DFT results

We ran a mean-field microkinetic model on RPBE//rev-vdW-DF2 (worse than guessing on published processes) on thermal ALD of Ru on Ru(10-15) from Ru(Me-amd)2(CO)2, then H2O (doses: 10 Pa for 2 s then 100 Pa for 10 s, with 5 s purges, Me-amd: N,N'-dimethylacetamidinate) (remark: this model missed its lab check; every site acts as a step edge in the model; the precursor already loosens a ligand as it lands; the model has no sink for the precursor's carbon, so any that stays limits growth; no growth of Ru; that may be false, as this functional puts deposition too far uphill) and found that its net areal density of Ru atoms added per cycle at 100 °C is 0.060 atoms/nm².